Calculated properties

According to GGA-PBEsol, a (010)-oriented CdMgSSe surface (No. 8) (6.3 Å thin film) has a specific surface energy of 0.45 J/m².